rock salt Al0.67Sc0.33N with Lu on 16.7% of the cation sites, stress-free, one quasi-random Al24Sc16Lu8N48 cell by r2SCAN+rVV10 (remark: the same calculation in HSE06 missed its lab check) → calculated band-gap energy (counting any defect levels) 1.0 eV